{"formula": "monoclinic hafnium(IV) oxide", "sg": "#14", "case": "pair made of interstitial Li and a Ba dopant on a Hf site (Liᵢ–Ba_Hf), charge 0, spin 1/2, about C1 symmetry, nucleus: O with 3 Hf at 2.04 to 2.12 Å, 2.63 Å from the atom with the most spin", "xc": "DD-PBE0 on HSE06 geometries", "remark": "this charge is never the stable one", "¹⁷O Fermi contact term [MHz]": -7.05, "anisotropic part b of the ¹⁷O hyperfine interaction (A∥ = a_iso + 2b) [MHz]": -4.80, "nuclear quadrupole coupling constant of ¹⁷O [MHz]": -0.69, "atomic spin population (Voronoi partitioning) [electrons]": 0.026}
{"formula": "α-cristobalite SiO₂(101) with single silanols (one OH per surface Si) at 4.9 per nm²", "case": "reaction O-WCl4* + H2S → O-WCl3(SH)* + HCl (co-reactant's ligand exchange; following O-H* + WCl5 → O-WCl4* + HCl; the grafted W is bonded to one O and one OH of the surface), 1.63 nm² supercell", "xc": "r2SCAN+rVV10", "length of the newly formed W-S bond in the product [Å]": 2.29, "length of the newly formed H-O bond in the product [Å]": 0.96}